1. amorphous oxide with a metal composition of In:Ga:Zn = 1:1:2, O atom (of those within 4 Å) whose 1s level changes most at an O vacancy (charge 0): r2SCAN with half a core hole (remark: such values missed their lab check; a learned potential made the glass; some sites may ionize in a larger cell; some sites aren't minima in HSE06; some sites include a lasting rearrangement of the glass) scatter (1σ) of the shift of the centroid of the O K-edge absorption (over 32 sites) 0.26 eV, shift of the centroid of the O K-edge absorption (relative to the same atom without the defect, mean over the 4 sites where it's bonded to 2 Ga and 1 Zn) 0.16 eV, shift of the centroid of the O K-edge absorption (relative to the same atom without the defect, mean over the 3 sites where it's bonded to 1 Ga and 3 Zn) -0.23 eV, shift of the centroid of the O K-edge absorption (relative to the same atom without the defect, mean over the 3 sites where it's bonded to 1 In, 1 Ga and 1 Zn) 0.15 eV, shift of the centroid of the O K-edge absorption (relative to the same atom without the defect, mean over the 7 sites where it's bonded to 1 In, 1 Ga and 2 Zn) -0.18 eV, shift of the centroid of the O K-edge absorption (relative to the same atom without the defect, mean over the 3 sites where it's bonded to 1 In and 3 Zn) -0.02 eV